Computed values

Ag2MgP2S6 [C2/c], at 300 K by r2SCAN+rVV10 => v_median of heat carriers along the axis of largest κ 1.8 km/s, median lifetime of heat-carrying phonons along the direction of highest thermal conductivity 12 ps
CrSeS [P63mc], at 600 K by r2SCAN+rVV10 => v_median of heat carriers along the axis of largest κ 2.5 km/s, median lifetime of heat-carrying phonons along the direction of highest thermal conductivity 12 ps
niobium trisulfide-HP, T = 600 K by r2SCAN+rVV10 => median speed of the phonons responsible for heat conduction along the hardest heat-flow direction 1.7 km/s, median τ of heat-carrying phonons along the direction of lowest κ 26 ps
cobalt metaphosphate [C2/c, no. 15], T = 300 K by r2SCAN+U => median speed of the phonons responsible for heat conduction along the hardest heat-flow direction 2.2 km/s, median τ of heat-carrying phonons along the direction of lowest κ 10 ps